Calculated properties

According to DFT-PBEsol, a sheet of HfSSe (P-3m1) (1 layer) (remark: doubtful) has an ionization potential of 6.02 eV.
According to DFT-PBE, a (010) slab of Sc4AlInN6 (Pmmn) (9.4 Å thin film) has an ionization potential of 3.49 eV.